When Y$_{2}$Pd$_{6}$B [R$\bar{3}$m, rhombohedral] is calculated with r²SCAN, the density of states N(E) averaged over approximately E$_{F}$ ± 0.2 eV is 0.391 states/eV per atom.

When the point defect Va$_{\mathrm{V}}^{0}$ in Nb$_{2}$VWC$_{3}$ [R3m, rhombohedral] (relative to the pure elements, supercell of 28 atoms) is calculated with GGA-PBEsol, the formation energy E$_{f}$ is 4.0 eV.

When the point defect Va$_{\mathrm{In}}^{0}$ in Ti$_{3}$InO [Cmcm, orthorhombic] (relative to the pure elements, supercell of 30 atoms) is calculated with MACE-MPA-0 (machine-learned potential), the formation energy E$_{f}$ is 2.0 eV.

When the (10-11) surface of IrCo [R-3m] (6.8 Å film) is calculated with GGA-PBEsol, the density of states N(E) averaged over approximately E$_{F}$ ± 0.2 eV is 1.262 states/eV per atom, the electron spin polarization in an energy window around E$_{F}$ is -24.41 % and the maximum spin magnetic moment on a single atom is 1.683 Bohr magnetons.

When LuCu$_{2}$Si$_{2}$ (100) [I4/mmm, tetragonal] (7.7-Å-thick slab) is calculated with r²SCAN (remark: doubtful), the density of states N(E) averaged over approximately E$_{F}$ ± 0.2 eV is 0.419 states/eV per atom.

When the point defect As$_{\mathrm{N}}$ (site 2 of 2) in wurtzite-derived ZnSiN$_{2}$ (1 in every 16 substituted) is calculated with DD-RSH-CAM, the calculated widest band gap in the vicinity of the Fermi level is 4.082 eV and the calculated energy separation between the highest filled and lowest empty states is 4.082 eV.

When AgIBr$_{2}$ (100) [C2/m, monoclinic] (3.7-Å-thick slab) is calculated with SevenNet-0+D3(BJ) (machine-learned potential), the E$_{surf}$ is 0.2 J m⁻².

When KReF6 [Fm-3m] is calculated with SevenNet-0 (machine-learned potential), the volume per atom is 24 Å^3/atom.

When the (101) surface of anatase TiO2 [I41/amd] (3.5 Å film) is calculated with GGA-PBEsol, the E$_{surf}$ is 0.5 J m⁻². Experimentally, TiO2 (anatase, I41/amd) has a mean surface energy of 0.7 J/m².

We ran HSE on YbHg$_{2}$ [P6/mmm, hexagonal] and found that its density of states N(E) averaged over approximately E$_{F}$ ± 0.2 eV is 0.400 states/eV per atom and its average electron speed at the Fermi level is 6.593 10⁵ m/s.

When a sheet of SnGeO$_{3}$ [R$\bar{3}$, rhombohedral] (1 layer thick) is calculated with rVV10, the conduction-band effective mass is 0.56 m_0.

When tetragonal TbRu2P2 [I4/mmm, no. 139] is calculated with HISS, the net spin moment is 1.2 μB/atom.

We ran HSE on the (110) surface of SrZrPt2 [P4/mmm] (9.6 Å film) and found that its density of states N(E) averaged over approximately E$_{F}$ ± 0.2 eV is 0.487 states/eV per atom.

When Pt$_{2}$In$_{3}$ [P$\bar{3}$m1, trigonal] is calculated with HSE, the density of states N(E) averaged over approximately E$_{F}$ ± 0.4 eV is 0.204 states/eV per atom.

We ran PBEsol+DMFT on Co$_{2}$Cu$_{3}$Al$_{2}$ (11$\bar{2}$0) [R3m, rhombohedral] (5.2-Å-thick slab) and found that its largest long-lived d-shell local moment in the paramagnetic state is 1.580 Bohr magnetons, its largest instantaneous d-shell magnetic moment is 1.843 Bohr magnetons and its quasiparticle mass enhancement 1/Z is 3.575.

We ran HISS on the point defect Cu$_{\mathrm{Pt}}$ (site 4 of 4) in ordered TiPtGe$_{0.75}$Si$_{0.25}$ [R3m, rhombohedral] (1 in every 12 substituted) and found that its calculated energy separation between the highest filled and lowest empty states is 0.000 eV.

We ran HSE on TiHf$_{2}$NbO$_{8}$ (010) [Cmmm, orthorhombic] (10.2-Å-thick slab) and found that its density of states N(E) averaged over approximately E$_{F}$ ± 0.2 eV is 0.105 states/eV per atom, its electron spin polarization in an energy window around E$_{F}$ is 100 % and its maximum spin magnetic moment on a single atom is 0.731 Bohr magnetons.

When GeSi$_{5}$ (10$\bar{1}$1) [R32, rhombohedral] (11.1 Å film with H-terminated surfaces) is calculated with HISS, the calculated bandgap energy is 2.1 eV.

When Ti$_{4}$TaMn [C2/m, monoclinic] is calculated with PET-OMat-S (machine-learned potential), the volume per atom is 16 Å^3/atom.

When Ag$_{6}$Al (101) [I4/mmm, tetragonal] (8.7-Å-thick slab) is calculated with PET-MAD-S 1.6 (machine-learned potential), the E$_{surf}$ is 1.1 J m⁻².

When YFe$_{2}$GeP [I4mm, tetragonal] is calculated with HSE, the density of states N(E) averaged over approximately E$_{F}$ ± 0.2 eV is 0.351 states/eV per atom.

We ran DFT-LDA on the point defect Au$_{\mathrm{Ag}}$ in W$_{4}$Ag [I4/m, tetragonal] (1 in every 5 substituted) (remark: doubtful: it includes the strain energy of another functional's geometry) and found that its substitution energy is -0.6 eV.

When the point defect Si$_{\mathrm{In}}$ in Sc$_{4}$InC$_{2}$S [P$\bar{6}$m2, hexagonal] (1 in every 4 substituted) is calculated with HISS, the density of states N(E) averaged over approximately E$_{F}$ ± 0.4 eV is 0.102 states/eV per atom.

When the point defect H$_{\mathrm{i}}^{0}$ in CaIrSn$_{3}$ [I4mm, tetragonal] (relative to the pure elements, supercell of 25 atoms) is calculated with r2SCAN+SOC (remark: doubtful: it includes the strain energy of another functional's geometry), the formation energy E$_{f}$ is 0.0 eV.